formula & space group & theory & result \\
\hline
Sc$_{2}$MgNi$_{2}$ & Immm & DFT-r2SCAN & Sc 3d PDOS per atom integrated over occupied states 2.0; centre of gravity of the occupied Sc 3d states with respect to the Fermi energy -1.82 eV; Ni 3d PDOS per atom integrated over occupied states 8.9; centre of gravity of the occupied Ni 3d states with respect to the Fermi energy -2.09 eV \\
Ag7Zn3Ga2 & Fmmm & DFT-r2SCAN & Ag 4d PDOS per atom integrated over occupied states 9.8; centre of gravity of the occupied Ag 4d states with respect to the Fermi energy -5.29 eV; Zn 3d PDOS per atom integrated over occupied states 10; centre of gravity of the occupied Zn 3d states with respect to the Fermi energy -7.84 eV; Ga 4s PDOS per atom integrated over occupied states 1.5; centre of gravity of the occupied Ga 4s states with respect to the Fermi energy -6.56 eV \\
Ta$_{3}$Te$_{4}$S$_{2}$ & P3m1 & r2SCAN+rVV10 & Ta 5d PDOS per atom integrated over occupied states 4.0; centre of gravity of the occupied Ta 5d states with respect to the Fermi energy -2.64 eV; Te 5s PDOS per atom integrated over occupied states 1.8; centre of gravity of the occupied Te 5s states with respect to the Fermi energy -11.10 eV; Te 5p PDOS per atom integrated over occupied states 4.2; centre of gravity of the occupied Te 5p states with respect to the Fermi energy -2.84 eV \\
Tl₂ThI₂Br₄ & #12 & r2SCAN+rVV10 & I 5p PDOS per atom integrated over occupied states 5.2; centroid of the occupied I 5p PDOS (E$_{VBM}$ = 0) -0.82 eV; Br 4p PDOS per atom integrated over occupied states 5.3; centroid of the occupied Br 4p PDOS (E$_{VBM}$ = 0) -1.63 eV \\
LiCd4F10 & C2/m & DFT-r2SCAN & Cd 4d PDOS per atom integrated over occupied states 10; centroid of the occupied Cd 4d PDOS (E$_{VBM}$ = 0) -4.56 eV; F 2p PDOS per atom integrated over occupied states 5.7; centroid of the occupied F 2p PDOS (E$_{VBM}$ = 0) -1.64 eV \\
ScHfMo$_{4}$ & F$\bar{4}$3m & DFT-r2SCAN & Sc 3d PDOS per atom integrated over occupied states 1.7; centre of gravity of the occupied Sc 3d states with respect to the Fermi energy -1.31 eV; Hf 5d PDOS per atom integrated over occupied states 2.9; centre of gravity of the occupied Hf 5d states with respect to the Fermi energy -1.47 eV; Mo 4d PDOS per atom integrated over occupied states 5.3; centre of gravity of the occupied Mo 4d states with respect to the Fermi energy -2.11 eV \\
Ti$_{4}$Ir$_{7}$Sn$_{6}$ & Im$\bar{3}$m & DFT-r2SCAN & Sn 5p PDOS per atom integrated over occupied states 2.9; centre of gravity of the occupied Sn 5p states with respect to the Fermi energy -4.12 eV \\
HgCd3Br8 & R-3m & r2SCAN+rVV10 & Hg 5d PDOS per atom integrated over occupied states 10; centroid of the occupied Hg 5d PDOS (E$_{VBM}$ = 0) -5.54 eV; Cd 4d PDOS per atom integrated over occupied states 10; centroid of the occupied Cd 4d PDOS (E$_{VBM}$ = 0) -7.24 eV; Br 4p PDOS per atom integrated over occupied states 5.6; centroid of the occupied Br 4p PDOS (E$_{VBM}$ = 0) -1.64 eV \\
MgZrPtGa & F$\bar{4}$3m & DFT-r2SCAN & Ga 4p PDOS per atom integrated over occupied states 2.7; centre of gravity of the occupied Ga 4p states with respect to the Fermi energy -3.31 eV \\
Mn2Pd2PtCu2 & C2/m & DFT-r2SCAN & Mn 3d PDOS per atom integrated over occupied states 5.5; centre of gravity of the occupied Mn 3d states with respect to the Fermi energy -3.34 eV; Pd 4d PDOS per atom integrated over occupied states 9.4; centre of gravity of the occupied Pd 4d states with respect to the Fermi energy -3.19 eV; Pt 5d PDOS per atom integrated over occupied states 9.2; centre of gravity of the occupied Pt 5d states with respect to the Fermi energy -3.46 eV \\
KCuHF$_{6}$ & P1 & DFT-r2SCAN & K 3p PDOS per atom integrated over occupied states 6.0; centroid of the occupied K 3p PDOS (E$_{VBM}$ = 0) -9.08 eV; Cu 3d PDOS per atom integrated over occupied states 8.5; centroid of the occupied Cu 3d PDOS (E$_{VBM}$ = 0) -3.95 eV; H 1s PDOS per atom integrated over occupied states 0.3; centroid of the occupied H 1s PDOS (E$_{VBM}$ = 0) -6.23 eV \\
SrPbCdO2Br2 & Cm & DFT-r2SCAN & O 2p PDOS per atom integrated over occupied states 5.2; centroid of the occupied O 2p PDOS (E$_{VBM}$ = 0) -1.85 eV; Br 4p PDOS per atom integrated over occupied states 5.7; centroid of the occupied Br 4p PDOS (E$_{VBM}$ = 0) -2.17 eV \\